Computed values

Formula  Space group  Theory  Result
Zr2Ni2IrPtAl2  P-4m2, tetragonal  r2SCAN meta-GGA  orbital-resolved DOS at E_F for Zr 4d (eV⁻¹ per Zr atom) 0.33; orbital-resolved DOS at E_F for Ni 3d (eV⁻¹ per Ni atom) 0.53; orbital-resolved DOS at E_F for Ir 5d (eV⁻¹ per Ir atom) 0.31; orbital-resolved DOS at E_F for Pt 5d (eV⁻¹ per Pt atom) 0.16; orbital-resolved DOS at E_F for Al 3p (eV⁻¹ per Al atom) 0.18
ScPd4Ga2Al  R-3m, rhombohedral  r2SCAN meta-GGA  orbital-resolved DOS at E_F for Sc 3d (eV⁻¹ per Sc atom) 0.61; orbital-resolved DOS at E_F for Pd 4d (eV⁻¹ per Pd atom) 0.23; orbital-resolved DOS at E_F for Ga 4s (eV⁻¹ per Ga atom) 0.093; orbital-resolved DOS at E_F for Ga 4p (eV⁻¹ per Ga atom) 0.45; orbital-resolved DOS at E_F for Al 3p (eV⁻¹ per Al atom) 0.21
Ca2PdAuAl4  Amm2, orthorhombic  r2SCAN meta-GGA  orbital-resolved DOS at E_F for Ca 3d (eV⁻¹ per Ca atom) 0.34; orbital-resolved DOS at E_F for Pd 4d (eV⁻¹ per Pd atom) 0.12; orbital-resolved DOS at E_F for Au 5d (eV⁻¹ per Au atom) 0.065; orbital-resolved DOS at E_F for Al 3p (eV⁻¹ per Al atom) 0.38
W2Ni3Ir4  C2/m, monoclinic  r2SCAN meta-GGA  orbital-resolved DOS at E_F for W 5d (eV⁻¹ per W atom) 0.56; orbital-resolved DOS at E_F for Ni 3d (eV⁻¹ per Ni atom) 1.11; orbital-resolved DOS at E_F for Ir 5d (eV⁻¹ per Ir atom) 0.78